Computed values

RuSi (ruthenium silicide) (space group No. 221), Ga_i migration
functional: r2SCAN
m_Ga at the TS: 0 μ_B
defect relaxation volume in the saddle-point configuration: 27.6 Å^3
shortest Ga–Si separation in the transition-state geometry: 2.13 Å
shortest Ga–Ru separation in the transition-state geometry: 2.31 Å

WSi2 (tungsten silicide) (space group No. 139), Ga_i migration
functional: r2SCAN
m_Ga at the TS: 0 μ_B
defect relaxation volume in the saddle-point configuration: 22.3 Å^3
shortest Ga–Si separation in the transition-state geometry: 2.23 Å
shortest Ga–W separation in the transition-state geometry: 2.47 Å